formula	system	theory	remark	oxygen-17 hyperfine interaction tensor eigenvalue closest to zero [MHz]	¹⁷O A-tensor eigenvalue of intermediate magnitude [MHz]	oxygen-17 hyperfine interaction tensor eigenvalue farthest from zero [MHz]	core-polarization contribution to the ¹⁷O isotropic hyperfine coupling constant [MHz]
α-quartz SiO2	gallium-for-silicon substitution complexed with a phosphorus-for-silicon substitution, charge -1, spin 1/2, about C1 symmetry, nucleus: O with 1 P at 1.54 Å and 1 Ga at 1.83 Å, 1.54 Å from the atom with the most spin	hybrid DFT (HSE06)	this charge is never the stable one	-9.68	-10.4	-29.4	4.66
monoclinic HfO2	titanium-for-hafnium substitution complexed with an oxygen vacancy, charge +1, spin 1/2, on the O site with 3 Hf at a mean 2.08 Å, about C1 symmetry, nucleus: O with 1 Ti at 2.12 Å and 3 Hf at 2.13 to 2.21 Å, 2.12 Å from the atom with the most spin	hybrid DFT (HSE06)	-	-1.33	-1.75	-9.66	0.91